We ran SevenNet-0+D3(BJ) (machine-learned potential) on ordered Ba0.5Sr0.5TiO3 (Cm, monoclinic) (uniaxially strained by -1.5% along [010]) and found that its strain-induced change in total energy is 1.843 meV atom⁻¹ and its uniaxial stress (tension positive) is -3.094 GPa. We ran PBEsol on Ba2HfRuO6 (P4/mmm, tetragonal) (+0.8% equibiaxial strain in (001)) (remark: not the ground state; doubtful) and found that its strain-induced change in total energy is 1.944 meV atom⁻¹ and its ⟨σ_∥⟩ (tension positive) is 2.848 GPa. When ordered Hf0.25Zr0.25Ti0.5Si (Pm, monoclinic) (ε = +3% along [001], all other strain components zero) is calculated with PET-OMAD-S (machine-learned potential), the strain-induced change in total energy is 9.227 meV atom⁻¹ and the uniaxial stress (tension positive) is 5.996 GPa. When MnFe2Co (Pmmm, orthorhombic) (uniaxially strained by -2.25% along [100]) is calculated with MACE-MPA-0 (machine-learned potential), the strain-induced change in total energy is 2.191 meV atom⁻¹ and the uniaxial stress (tension positive) is -2.760 GPa. When Y2ScNbO7 (Cm, monoclinic) (+1.2% equibiaxial strain in (010)) is calculated with PBE, the strain-induced change in total energy is 2.168 meV atom⁻¹ and the ⟨σ_∥⟩ (tension positive) is 1.909 GPa. We ran PET-OMat-S (machine-learned potential) on WVO4 (P21/c) (-0.8% biaxial strain in the (010) plane) and found that its strain-induced change in total energy is 1.241 meV atom⁻¹ and its ⟨σ_∥⟩ (tension positive) is -2.134 GPa. When BiIn3O6 (R3, rhombohedral) (+2% equibiaxial strain in (11-20)) is calculated with MACE-MPA-0 (machine-learned potential), the strain-induced change in total energy is 6.014 meV atom⁻¹ and the ⟨σ_∥⟩ (tension positive) is 3.347 GPa. We ran MACE-MPA-0+D3(BJ) (machine-learned potential) on ordered In0.25Ga0.75Se0.5S0.5 (P3m1, trigonal) (ε = +3% along [1-100], all other strain components zero) and found that its strain-induced change in total energy is 5.578 meV atom⁻¹ and its uniaxial stress (tension positive) is 2.361 GPa. When ordered In0.75Al0.25P0.5As0.5 (Pmm2, orthorhombic) (+1.5% equibiaxial strain in (001)) is calculated with PET-OMat-S (machine-learned potential), the strain-induced change in total energy is 3.001 meV atom⁻¹ and the ⟨σ_∥⟩ (tension positive) is 1.201 GPa. When ordered Al0.25In0.25Ga0.5Sb (P-4m2, tetragonal) (-1.5% equibiaxial strain in (100)) is calculated with PBE, the strain-induced change in total energy is 4.022 meV atom⁻¹ and the ⟨σ_∥⟩ (tension positive) is -1.373 GPa. We ran PBEsol on ordered PbZr0.5Ti0.5O3 (Amm2, orthorhombic) (+4.5% equibiaxial strain in (001)) and found that its strain-induced change in total energy is 43.29 meV atom⁻¹ and its ⟨σ_∥⟩ (tension positive) is 10.99 GPa. When PdAu4 (C2/m, monoclinic) ((010) in-plane biaxial strain of +3%, no out-of-plane cell relaxation) is calculated with EAM (force field), the strain-induced change in total energy is 30.84 meV atom⁻¹ and the ⟨σ_∥⟩ (tension positive) is 9.116 GPa. When TaNbO5 (P2/m, monoclinic) (+2.25% shear, axes [010] and [100]) is calculated with PET-MAD-S 1.6 (machine-learned potential), the strain-induced change in total energy is -1.292 meV atom⁻¹ and the stress in shear is 1.205 GPa. We ran PET-OMAD-S (machine-learned potential) on δ2-MoN (ε = -4.5% along [1-100], all other strain components zero) and found that its strain-induced change in total energy is 37.91 meV atom⁻¹ and its uniaxial stress (tension positive) is -29.64 GPa. We ran PET-MAD-S 1.6 (machine-learned potential) on chlorargyrite (AgCl) (uniaxially strained by -1.5% along [001]) and found that its strain-induced change in total energy is 0.508 meV atom⁻¹ and its uniaxial stress (tension positive) is -0.572 GPa. We ran PET-MAD-S 1.6 (machine-learned potential) on ordered Ta0.5Nb0.5C (P-6, hexagonal) ((0001) in-plane biaxial strain of +2.4%, no out-of-plane cell relaxation) and found that its strain-induced change in total energy is 25.73 meV atom⁻¹ and its ⟨σ_∥⟩ (tension positive) is 13.56 GPa. When ordered NaTa0.5Nb0.5O3 (Amm2, orthorhombic) (uniaxially strained by +1.6% along [010]) is calculated with PBE, the strain-induced change in total energy is 1.902 meV atom⁻¹ and the uniaxial stress (tension positive) is 3.054 GPa. We ran PBE on PbSi4C5 (R3m) (-3.6% biaxial strain in the (0001) plane, other dimensions held) and found that its strain-induced change in total energy is 49.47 meV atom⁻¹ and its ⟨σ_∥⟩ (tension positive) is -19.97 GPa. When cubic VO (-1.5% equibiaxial strain in (110)) is calculated with MACE-MPA-0 (machine-learned potential), the strain-induced change in total energy is 3.629 meV atom⁻¹ and the ⟨σ_∥⟩ (tension positive) is -3.619 GPa. We ran PET-OMat-S (machine-learned potential) on MnP-type FeAs (Pnma) (+1.2% shear strain between [001] and [100]) and found that its strain-induced change in total energy is 0.728 meV atom⁻¹ and its stress in shear is 1.417 GPa. We ran HSE06 on CdP4 (P21/c, monoclinic) (uniaxially strained by +2.25% along [001]) (remark: doubtful: it includes the strain energy of another functional's geometry) and found that its strain-induced change in total energy is 1.998 meV atom⁻¹. We ran r2SCAN on ordered ZnSn0.5Ge0.5O3 (R3, rhombohedral) ((0001) in-plane biaxial strain of +1.5%, no out-of-plane cell relaxation) (remark: doubtful: it includes the strain energy of another functional's geometry) and found that its strain-induced change in total energy is 24.49 meV atom⁻¹. We ran MACE-MPA-0 (machine-learned potential) on ordered In0.5Ga0.5N (Pmn21, orthorhombic) (ε = +2% along [010], all other strain components zero) and found that its strain-induced change in total energy is 3.989 meV atom⁻¹ and its uniaxial stress (tension positive) is 4.639 GPa. We ran PBE on NaBiF2Br2 (P4mm, tetragonal) ((001) in-plane biaxial strain of +2%, no out-of-plane cell relaxation) and found that its strain-induced change in total energy is 4.016 meV atom⁻¹ and its ⟨σ_∥⟩ (tension positive) is 1.670 GPa.